Simulation summary

When Rb substituting for Ba (5-fold site) in Ba5Al6 (P-6m2) (1 in 15) is calculated with BEEF-vdW (remark: doubtful: it includes the strain energy of another functional's geometry), the substitution energy is 1.1 eV. We ran DFT-r2SCAN on ordered TaSi0.5Ge1.5 (Amm2, orthorhombic) and found that its mean distance from Si to its 10 nearest neighbours is 2.758 Å. We ran PET-MAD-S 1.6 (machine-learned potential) on the neutral N interstitial (N_i) in Pt2Pd9Cu (P4/mmm, tetragonal) (48-atom cell, from the pure elements) and found that its formation energy is 1.5 eV. When La2Ni2GeSi (P4mm, tetragonal) is calculated with MVS, the density of states within about 0.4 eV of the Fermi level is 0.772 states/eV per atom. When Co on the Cr site (Co_Cr) in Cr2Hf2C3 (P-1, triclinic) (1 in 10) is calculated with DFT-HSE06, the density of states within about 0.4 eV of the Fermi level is 0.373 states/eV per atom. When Ga on the In site (Ga_In) (next to 4 N) in In3AlN3P (P3m1, trigonal) (1 in 12) is calculated with DFT-r2SCAN, the lattice constant a is 3.534 Å, the lattice constant c is 11.88 Å, the mean distance from the doped site to its 4 nearest neighbours is 2.006 Å and the change in volume per atom is -1.991 %. When MgLa2 (Cmcm, orthorhombic) is calculated with PBEsol+D3(BJ) (remark: doubtful: it includes the strain energy of another functional's geometry), the formation energy is 0.0 eV per atom. We ran PET-OMat-S (machine-learned potential) on Li2BeSiSe4 (I-4, tetragonal) and found that its elastic constant C44 is 31.08 GPa and its Poisson's ratio (Hill average) is 0.285. We ran DFT-r2SCAN on the (101) surface of HfTi3Mn2 (P4/mmm) (5.7 Å film) (remark: doubtful) and found that its surface energy is 1.6 J/m². We ran mBEEF on the neutral Cu interstitial (Cu_i) in ordered Sn0.0625Ge0.0625Si0.875 (Cm, monoclinic) (48-atom cell, from the pure elements) (remark: doubtful: it includes the strain energy of another functional's geometry) and found that its formation energy is 1.6 eV. When ordered Sn0.75Si0.25O2 (P-4m2, tetragonal) is calculated with rigid-ion Morse (force field), the volume is 26 Å³ per atom. We ran DFT-PBEsol on Cd on the Zn site (Cd_Zn) (site 1 of 3) in Cu6Zn3Sn3S8Se4 (Cm, monoclinic) (1 in 6) and found that its computed gap between filled and empty levels is 0.000 eV.